compound  space group  theory  result
BaSb₂F₁₂ (barium hexafluoroantimonate)  P1̄  r2SCAN+rVV10  bulk modulus 28 GPa
ScRhSi₂ (112) surface  Pnma  DFT-r2SCAN  surface energy 1.81 J/m²
NbIrSi (013) surface  Pnma  DFT-r2SCAN  work function 4.48 eV
LiIrB  Fddd  DFT-r2SCAN  density 9.49 g/cm³; energy above competing phases -151 meV/atom; cohesive energy 5.54 eV/atom; states at Fermi level 0.09 per eV per atom
CrB₁₁S₁₂O₅₄  P1  r2SCAN+rVV10  volume 10.7 Å³ per atom
PtGeSe  Pca2₁  DD-r2SCANH with spin-orbit coupling  excess of the least direct gap over the band gap by DD-r2SCANH 0.53 eV
Y₄C₅  Pbam  DFT-r2SCAN  calculated band gap 0.00 eV
gamma-tantalum oxide nitride (110) surface  -  band alignment (HSE06, as a correction to r2SCAN)  barrier for electrons from cubic SiC by HSE06 0.40 eV; barrier for holes from cubic SiC by HSE06 0.77 eV; limiting barrier from cubic SiC by HSE06 at the most stable face 0.40 eV